Calculated properties

DFT (r2SCAN) run on 4H-SiC in P63mc, N on C's site, 4H polytype, hexagonal (h) C site, charge +1 finished: distance between N and its 4 nearest Si neighbours = 1.91 Å, spring constant along the N–Si axis for each of the 4 nearest Si atoms = 3.8 eV/Å²
DFT (PBEsol) run on zinc-blende GeSi in F-43m, no. 216, N interstitial (N_i), ordered cell, defect charge -1 (remark: from a small supercell, whose images affect the defect strongly) finished: minimum nitrogen–silicon separation r_min = 1.70 Å, k_stretch(N–Si) for the nearest Si = 20.5 eV/Å², d(N–Si) for the 2nd closest Si atom = 1.78 Å, radial N–Si force constant kr (2nd closest neighbouring Si atom) = 12.7 eV/Å², minimum nitrogen–germanium separation r_min = 1.94 Å, k_stretch(N–Ge) for the nearest Ge = 11.5 eV/Å²
DFT (PBEsol) run on Si-I, N interstitial (N_i), charge-neutral, 1 unpaired spin (remark: from a small supercell, whose images affect the defect strongly) finished: minimum nitrogen–silicon separation r_min = 1.74 Å, k_stretch(N–Si) for the nearest Si = 18.5 eV/Å², N–Si distance (2nd to 3rd nearest Si atoms) = 1.77 Å, N–Si stretching force constant for the 2nd to 3rd nearest Si atoms = 13.9 eV/Å²